Calculated properties

orthorhombic BaP2O3N2 (Pmn21, no. 31) by HSE06 → calculated electronic band gap 6.2 eV
monoclinic Rb2NaAu3As2 (P21/m, no. 11) by HSE06 → calculated electronic band gap 1.2 eV
orthorhombic EuNiAl4 (Pmma, no. 51) by r2SCAN → rigidity modulus 59 GPa, elastic modulus (E) 141 GPa
orthorhombic La3Re5Si7 (Pmm2, no. 25) by r2SCAN → ρ_calc 9.23 g/cc, E_coh 5.95 eV/atom, Fermi-level density of states 0.454 per eV per atom
hexagonal Ba3Ta3O6(BO3)2 (P-62m, no. 189) by r2SCAN → net magnetization 0.0 μB/atom
triclinic Cs5MnO4 (P-1, no. 2) by r2SCAN → ρ_calc 4.73 g/cc, E_coh 3.25 eV/atom
orthorhombic NaLiSn2S5 (C2221, no. 20) by HSE06 → calculated minimum direct band gap 3.00 eV
Cs2Pa(O2)F5 (C2/c) by HSE06 → calculated electronic band gap 4.0 eV
V4SeS8I4 (P4/nmm), double counting: following, kelvin: 600 by PBEsol+DMFT at 600 K, paramagnetic → PM-state E_gap (DMFT) 0.0 eV, largest long-lived local moment along one axis in paramagnetic DMFT 1.2 μ_B, largest DMFT instantaneous on-site magnetic moment (z component) 2.01 μ_B
orthorhombic MnCoB8 (P21212, no. 18) by r2SCAN → ρ_calc 4.59 g/cc, decomposition energy (negative if stable) 68 meV/atom, E_coh 5.86 eV/atom, Fermi-level density of states 0.24 per eV per atom
monoclinic CsRb2YBr6 (Pc, no. 7) by HSE06 → calculated electronic band gap 5.8 eV
Li2AuF5 (P4/ncc) by r2SCAN → volume 14 A^3/atom
Sr2Rh2Sn (Fdd2) by r2SCAN → net magnetization 0.0 μB/atom
cubic MnNi3C (Pm-3m, no. 221) by r2SCAN → net magnetization 1.1 μB/atom
cubic Na3AgO (Pm-3m, no. 221) by r2SCAN → volume 19 A^3/atom
ZrSnCl6 (P-31c), gap: HSE06, wavelength: 589, thickness: 500 by r2SCAN → calculated Kane energy parameter of the lowest vertical band-to-band transition 1.29 eV